Computed values

compound & space group & functional & lowest zone-center optical phonon frequency (negative if imaginary) [cm^-1] \\
\hline
ScGaAl4N6 & Cm & PET-MAD-S 1.6 (machine-learned potential) & 135.8 \\